Simulation summary

formula & system & method & remark & result \\
\hline
overlayer of CH on Al-terminated Al3Ta(110) & 1.4 nm² cell & r²SCAN+rVV10//rev-vdW-DF2 & not checked against measurements; the surface itself rearranges & mean formation energy per adsorbate at 8.6 per nm², against CH4(g) and H2(g) 1.79 eV; mean formation energy per adsorbate at 9.3 per nm², against CH4(g) and H2(g) 1.81 eV; mean formation energy per adsorbate at 10.0 per nm², against CH4(g) and H2(g) 1.85 eV \\
gaseous Fe(CO)4(SMe2) & name: tetracarbonyl(dimethyl sulfide)iron & PBE0-D3(BJ)//ωB97X-D3(BJ) & not checked against measurements & VDE of the anion (dissociated into weakly bound fragments) 3.07 eV \\
R3m-phase InGaZnO4 doped on the In site at Lu/(Lu + In) = 25 at.% (3.1×10²¹ Lu atoms/cm³) & crystal with Ga and Zn in separate layers, periodic array of neutral dopants, at the undoped r2SCAN lattice, no spin-orbit coupling & DFT-r2SCAN & the same calculation in HSE06 missed its lab check & calculated doped-minus-undoped band gap difference using the host-like band edges 0.282 eV \\
amorphous Si3N4 with 4.3×10¹⁴ cm⁻² NH2 and 4.3×10¹⁴ cm⁻² NH & reaction N-H* + Ru(tmm)(CO)3 → N-Ru(CO)3(tmm·H)* (Ru(tmm)(CO)3 = tricarbonyl(trimethylenemethane)ruthenium), 1.16 nm² cell & r²SCAN+rVV10 & this method missed its lab check on barriers; its edge-sharing tetrahedra may be unusually reactive; one patch of a glass that a learned potential made; the adsorbed and transition states count from slightly different forms of the surface; the reference surface relaxed to a lower form; the saddle may be that of another motion; the slab has a lower form & surface reaction barrier starting from the adsorbed state 1.06 eV \\